Computed values

amorphous HfO2 with 6.7 OH per nm², reaction C5H7O2* + H2O → Hacac + OH* at a full inhibitor layer of acetylacetone (enol) (bound by Hacac + OH* → C5H7O2* + H2O; 3.3 per nm²), 1.19 nm² cell
functional: rev-vdW-DF2//r²SCAN+rVV10
remark: r2SCAN+rVV10 missed its lab check on layers' densities and losses; a lower path may exist; one patch of a glass that a learned potential made; the saddle may be that of another motion
activation barrier relative to the adsorbed state: 1.96 eV
apparent barrier (transition state vs. separated reactants): 1.16 eV

a-SiO2 with a surface OH coverage of 4.1 per nm², reaction O-H* + HfCl4 → O-HfCl3* + HCl at a full inhibitor layer of (dimethylamino)dimethyl(octyl)silane (bound by SiMe2(nOct)(NMe2) + H* → SiC10H23* + C2H7N; 2.8 per nm²), less one molecule per cell,, supercell area 1.45 nm², p_gas = 10 Pa
functional: transition-state theory on HSE06-D3(BJ)//r²SCAN+rVV10
remark: not checked against measurements; an unconfirmed saddle; one patch of a glass that a learned potential made; the reference layer relaxed to a lower form; the separated products may be too high; the slab has a lower form; with estimated vibrations
lg(r_net / s⁻¹) per site, competing pathways excluded, T = 150 °C: 1.5
lg(r_net / s⁻¹) per site, competing pathways excluded, T = 250 °C: 1.2
lg(r_net / s⁻¹) per site, competing pathways excluded, T = 350 °C: 1.0

bare TiN(100), RuO4 adsorbed on a full inhibitor layer of 1-octanethiol (bound by OctSH → C8H17S* + ½ H2; 5.6 per nm²), less one molecule per cell,, 1.78 nm² cell
functional: r²SCAN+rVV10
remark: the reference layer relaxed to a lower form
closest O···Ti contact, O of the molecule to Ti of the surface: 1.76 Å
vertical position of the precursor's Ru atom relative to the topmost non-hydrogen atom of the unperturbed layer, positive above: -8.5 Å
net Bader charge on the adsorbed molecule: -2.07 e